At the HSE06 on r2SCAN geometries level, an In atom (bonded to 6 O; 3.31 Å from the defect) at interstitial H (charge -1; as H on metal; nearest metals Zn at 1.7 Å, In at 1.8 Å, Ga at 2.5 Å, Zn at 3.3 Å and Zn at 3.3 Å) in melt-quenched amorphous InGaZnO4 (quench rate 270 K/ps) (remark: such values missed their lab check, which had only other elements; a learned potential made the glass; usually not the lowest form at this charge) shows a ¹¹⁵In quadrupolar coupling constant C_Q of -156 MHz.